DFT results

Task: estimate the r2SCAN+rVV10 result for one Sb atom on free-standing graphene with a divacancy whose 4 rim atoms are alternately substituted by N and O (remark: not checked against measurements).
Answer: barrier to pass through the sheet from where it lands 2.36 eV

Q: What does RPBE on r2SCAN+rVV10 geometries give for one Pt atom on free-standing pristine monolayer InSe (remark: not checked against measurements; a trap on the path costs more to leave)?
A: The barrier to pass through the sheet from where it lands is 0.77 eV.

Task: estimate the r2SCAN+rVV10 result for one Ru atom on free-standing monolayer h-BN with a 21.8° tilt boundary of pentagons and heptagons, with N-N bonds (remark: not checked against measurements; the highest hop lies on one face, not in the crossing).
Answer: barrier to pass through the sheet from where it lands (from above) 1.02 eV and barrier to pass through the sheet from where it lands (from below) 2.04 eV

Q: What does RPBE on r2SCAN+rVV10 geometries give for one Ga atom on free-standing graphene with a divacancy whose 4 rim atoms are alternately substituted by N and O (remark: not checked against measurements)?
A: The barrier to pass through the sheet from where it lands is 2.36 eV.

Q: What does rev-vdW-DF2 on r2SCAN+rVV10 geometries give for one Ru atom on a free-standing trigonal-prismatic (1H) MoS2 monolayer missing two adjacent S atoms from its upper face (remark: not checked against measurements; from below, a trap on the path costs more to leave)?
A: The barrier to pass through the sheet from where it lands (from above) is 2.79 eV and the barrier to pass through the sheet from where it lands (from below) is 0.89 eV.

Task: estimate the r2SCAN+rVV10 result for one nickel atom on an unsupported 1T-phase ZrS2 monolayer with one sulfur vacancy on the upper side (remark: not checked against measurements).
Answer: barrier to pass through the sheet from where it lands (from above) 1.48 eV and barrier to pass through the sheet from where it lands (from below) 2.09 eV

Task: estimate the HSE06+rVV10 on r2SCAN+rVV10 geometries result for Re on free-standing graphene with an N_4 divacancy (N substituting rim carbons) (remark: not checked against measurements; leaving the opening costs more; this method shows no barrier at that structure).
Answer: barrier to pass through the sheet from where it lands -0.01 eV

Task: estimate the RPBE on r2SCAN+rVV10 geometries result for one niobium atom on an unsupported 1T-phase PtS2 monolayer with one sulfur vacancy on the upper side (remark: not checked against measurements; a trap on the path costs more to leave; from below, a trap on the path costs more to leave; assumes that the spin changes freely).
Answer: barrier to pass through the sheet from where it lands (from above) 0.60 eV and barrier to pass through the sheet from where it lands (from below) 0.04 eV

Q: What does rev-vdW-DF2 on r2SCAN+rVV10 geometries give for free-standing h-BN monolayer with one B vacancy and one Pt adatom, at 2% biaxial tensile strain (remark: not checked against measurements; leaving the opening costs more)?
A: The barrier to pass through the sheet from where it lands is 1.09 eV.

Task: estimate the r2SCAN+rVV10 result for one W atom on free-standing monolayer 1H-MoTe2 with two Te vacancies, one in each face and as close as they can be (remark: not checked against measurements; the top is a crossing of two electronic states; leaving the opening costs more).
Answer: barrier to pass through the sheet from where it lands 0.95 eV

Q: What does r2SCAN+rVV10 give for an isolated H atom on unsupported monolayer WS2 (1H phase) with one upper-surface S vacancy (remark: r2SCAN+rVV10 missed the one such barrier measured)?
A: The barrier to pass through the sheet from where it lands (from above) is 2.34 eV, the barrier to pass through the sheet from where it lands (from below) is 0.78 eV, the energy relative to the free atom (at the transition state for passing through) is -0.16 eV and the energy relative to ½ H2 (at the transition state for passing through) is 2.17 eV.

Q: What does rev-vdW-DF2 on r2SCAN+rVV10 geometries give for one Al atom on free-standing monolayer 1H-WS2 with two S vacancies, one in each face and as close as they can be (remark: not checked against measurements; assumes that the spin changes freely)?
A: The barrier to pass through the sheet from where it lands is 3.13 eV.